Q: What does GFN1-xTB (tight binding) give for fcc Ir (uniaxial strain ε = -0.8% along [110])?
A: The E_strained − E_unstrained is 0.783 meV/atom and the σ_uniaxial (tensile > 0) is -2.485 GPa.

Q: What does WC give for HfAuCu4 (#216) (8 GPa)?
A: The lowest optical phonon frequency at Γ (imaginary shown as negative) is 126.9 cm⁻¹.

Task: estimate the r²SCAN+D3(BJ)-ATM result for Li2ZnSiS4 (#82) (remark: doubtful: it includes the strain energy of another functional's geometry).
Answer: formation energy from the elements -1.24 eV per atom

Q: What does PET-OMat-S (machine-learned potential) give for Fe2CoGe (#123) (-1% equibiaxial strain in (100))?
A: The E_strained − E_unstrained is 1.084 meV/atom and the average in-plane normal stress (+ tensile, − compressive) is -1.494 GPa.

Q: What does r²SCAN+rVV10 give for SnSTe (P-6m2)?
A: The density of states N(E) averaged over approximately EF ± 0.2 eV is 0.545 states/eV per atom.

Task: estimate the mBJ result for In3PAs2 (Imm2).
Answer: mh* (harmonic average over directions) 0.167 m0

Q: What does PET-OMAD-S (machine-learned potential) give for Y2HfTi3Ir4 (#21) (uniaxial strain ε = +1.6% along [100])?
A: The E_strained − E_unstrained is 2.013 meV/atom and the σ_uniaxial (tensile > 0) is 2.125 GPa.

Q: What does SCAN+rVV10 give for Zr6RuAlC4 (#187)?
A: The density of states N(E) averaged over approximately EF ± 0.4 eV is 0.344 states/eV per atom.

Q: What does r²SCAN give for MgAlAsO (#29)?
A: The formation energy from the elements is -1.63 eV per atom.

Task: estimate the PBEsol result for AgCo7 (#123) (remark: doubtful: two programs disagree under PBEsol).
Answer: density of states N(E) averaged over approximately EF ± 0.2 eV 1.139 states/eV per atom and spin polarisation of the electronic states near the Fermi level -73.15 %

Task: estimate the PBEsol result for Cs2TaSI5 (I4mm) (remark: doubtful).
Answer: electron band mass 0.74 m0

Task: estimate the PBEsol result for VCuAl2 (P4/mmm).
Answer: Debye temperature ΘD from the average sound velocity 577.6 K

Task: estimate the r²SCAN+SOC result for CdSnZn2Te4 (#12) (+3% equibiaxial strain in (010)).
Answer: density of states N(E) averaged over approximately EF ± 0.2 eV 0.157 states/eV per atom

Task: estimate the HSEsol+SOC result for CaGa2Si2 (#164).
Answer: V/N 20.5 Å^3/atom

Task: estimate the r²SCAN+rVV10 result for RuMnTe4 (#10).
Answer: V/N 25.0 Å^3/atom

Task: estimate the PBEsol result for PbHg2ZnTe4 (#156) (remark: without LO-TO splitting).
Answer: top zone-centre optical mode 166 cm⁻¹